Sn$_4$S$_2$SeTe [C2/m]
functional: DFT (PBE)
formation energy: -0.4 eV/atom

In$_2$Ga$_2$As$_3$P [P3m1]
functional: DFT (PBEsol)
formation energy: -0.2 eV/atom

Ge$_4$Si$_3$C [P3m1]
functional: DFT (PBE)
formation energy: 0.3 eV/atom

Li$_2$CuAs [Fm-3m]
functional: vdW-DF-cx
formation energy: -0.3 eV/atom

silver gallium ditelluride [I4/mcm]
functional: MACE-MPA-0 (machine-learned potential)
formation energy: 0.0 eV/atom
measured: AgGaTe2 (I-42d): formation enthalpy = -0.3633 eV/atom

Sr2NF [R-3m]
functional: r2SCAN meta-GGA
formation energy: -2.1 eV/atom

Cs3Mn2NiO6 [P1]
functional: PBE+U
formation energy: -1.7 eV/atom

As1 Br1 Ni2 [P-6m2, no. 187]
functional: DFT (PBE)
formation energy: -0.1 eV/atom